When a neutral As-on-Ga antisite defect (As_Ga) (site 1 of 5) in Ga5AlP4As2 (P3m1) (36-atom supercell) is calculated with PW91 (remark: doubtful), the net magnetic moment of the simulation cell (spin only) is 0.001 Bohr magnetons.

When LaCo2Ni2Zn (Ama2) is calculated with optB88-vdW, the density of states N(E) averaged over approximately EF ± 0.4 eV is 1.051 states/eV per atom, the spin polarisation in the vicinity of the Fermi level is -44.37 % and the maximum spin magnetic moment on a single atom is 1.019 Bohr magnetons.

We ran MACE-MPA-0 (machine-learned potential) on AuHg3O2 (Pmma) (remark: doubtful: it includes the strain energy of another functional's geometry) and found that its ΔEf is -0.15 eV/atom.

When Pb incorporated on the Sb sublattice (Pb_Sb) in a sheet of ScSbSeTe2 (substituted fraction x = 1/7) is calculated with DFT (PBEsol) (remark: doubtful), the substitution energy E_sub is -0.57 eV.

We ran MACE-MPA-0 (machine-learned potential) on a HgZnSSe(11-20) slab (R3m) (slab thickness = 6.1 Å) and found that its specific surface energy is 0.25 J m-2.

We ran r2SCAN meta-GGA on a sheet of ordered Al0.75Ga0.25Te and found that its EA is 3.43 eV.

We ran DFT (PBE) on the (110) surface of ZrTiN2 (P4/mmm) (4.5 Å film) and found that its specific surface energy is 1.29 J m-2.

We ran DFT (PBE) on HfNbC2 (Pmmm) (+0.8% in-plane biaxial strain, (100)-oriented (pseudocubic {110})) and found that its lattice constant a is 3.212 Å, its unit-cell parameter b is 3.253 Å and its c is 4.589 Å.